First-principles data

Crystal; Symmetry; System; Theory; Remark; Result
hafnium tantalum germanide HfTaGe; I4/mmm; zirconium atom occupying a hafnium lattice site (Zr(Hf)), 10% Zr; optB88-vdW; -; average DOS within approximately ±0.4 eV of the Fermi level 0.487 states/eV per atom
titanium phosphide Ti4P3; I-43d; neutral phosphorus self-interstitial (P(i)), 28-atom cell; DFT-HSE06; -; average DOS within approximately ±0.4 eV of the Fermi level 0.472 states/eV per atom
rhodium antimonide Rh2Sb; Pnma; (100)-oriented surface, 5.7 Å film; N12; -; average DOS within approximately ±0.4 eV of the Fermi level 1.035 states/eV per atom
Zr-Co-Li compound Zr2Co2Li; Immm; -; DFT-r2SCAN; -; average DOS within approximately ±0.4 eV of the Fermi level 0.779 states/eV per atom
lanthanum indium telluride La4InTe3; I4/mmm; neutral indium self-interstitial (In(i)), 32-atom cell; DFT-PBEsol; -; average DOS within approximately ±0.4 eV of the Fermi level 0.548 states/eV per atom
manganese titanium oxide MnTi2O4; I41/amd; neutral hydrogen in an interstitial position (H(i)), 28-atom cell; DFT-PBEsol; -; "average DOS within approximately ±0.4 eV of the Fermi level 0.426 states/eV per atom; electron spin polarization in an energy window around E_F -33.29 %; total magnetization of the cell 14.53 μ_B; maximum atom-resolved spin moment 3.813 μ_B"
Ir-Pt-Cu compound Ir3PtCu4; C2/m; -; DFT-HSE06; -; "average DOS within approximately ±0.4 eV of the Fermi level 0.775 states/eV per atom; arithmetic mean of the Voigt and Reuss shear moduli 66.52 GPa; polycrystalline Young's modulus (Hill) 182.2 GPa; ν_H 0.370"
Ti-Cu-Al compound Ti4CuAl; P4/mmm; neutral vacant copper site (Vac(Cu)), 24-atom cell; vdW-DF; doubtful: the average over energy may be far from the value at the Fermi level itself, and can even change the other way; average DOS within approximately ±0.4 eV of the Fermi level 0.989 states/eV per atom
Ti6InBi; Pm-3; -; DFT-HSE06; -; average DOS within approximately ±0.4 eV of the Fermi level 1.173 states/eV per atom
La2Ir4AlSn3; P-4m2; neutral H interstitial, 30-atom cell; DFT-HSE06; -; average DOS within approximately ±0.4 eV of the Fermi level 0.458 states/eV per atom
NbWS3Te; Pmm2; -; optB88-vdW; -; average DOS within approximately ±0.4 eV of the Fermi level 0.495 states/eV per atom
Hf2ScRu4In; P2/m; -; DFT-HSE06; -; "average DOS within approximately ±0.4 eV of the Fermi level 0.418 states/eV per atom; ΔH_mix relative to Hf3Ru4In (R-3m) and Sc3Ru4In (R-3m) -15.60 meV atom⁻¹"